- a-HfO2 (6.7 OH/nm²), N atom (in C6H19AlN3; bonded to 2 C and Al) of reacted Al(NMe2)3 (turned into C6H19AlN3 (with H from the slab, on Hf and O)), at a coverage of 0.84/nm²: HSE06 ΔSCF on r2SCAN+rVV10 geometries (remark: its lab check passed, but had no case like this; one small patch, and a learned potential made the glass; other products may be lower) BE(N 1s) relative to E_vac of the surface prior to adsorption (single-line experimental calibration) 403.28 eV